{"compound": "hexagonal-diamond germanium", "system": "substitutional Al (AlGe)", "method": "HSE06", "transition level above valence band (0/-1) [eV]": 0.02, "transition level below conduction band (0/-1) [eV]": 0.37, "observed": "Ge (diamond, Fd-3m): defect level above the valence band 0.01 eV (for Al, acceptor)"}
{"compound": "SrPdIn2(100) surface", "space_group": "Cmcm", "system": "SrPdIn2-terminated, with SrPdIn2 beneath", "method": "r²SCAN", "surface energy [J/m²]": 0.93}
{"compound": "BaZnPF(101) surface", "space_group": "P4/nmm", "system": "P-terminated, with ZnF beneath", "method": "r²SCAN", "surface energy [J/m²]": 0.62}
{"compound": "NaCl-type dysprosium antimonide(111) surface", "system": "terminated by a half-occupied layer of Dy, with Sb beneath", "method": "r2SCAN+rVV10", "surface energy [J/m²]": 1.66}